Ba3Sr4Ag2 (C2/m)
functional: r2SCAN
average QTAIM atomic volume of Ba: 58.7 Å^3
average QTAIM atomic volume of Sr: 46.4 Å^3
average QTAIM atomic volume of Ag: 45.8 Å^3

PtZr2Ge (P21/m)
functional: r2SCAN
average interband contribution to Im(ε) in the 800–2500 nm range: 30

PdCa3Ba (Pm-3m)
functional: r2SCAN
average net Bader charge per Ba atom: 0.62 e
average net Bader charge per Ca atom: 1.03 e
average net Bader charge per Pd atom: -3.72 e

RuSc3 (Cmcm)
functional: r2SCAN
principal component of the electric field gradient at the ruthenium site: 4.14 ×10²¹ V/m²
ηQ(Ru): 0.41
modulus of the ruthenium nuclear quadrupole coupling e²Qq/h: 46.0 MHz
maximum ruthenium nuclear quadrupole resonance (NQR) frequency: 13.4 MHz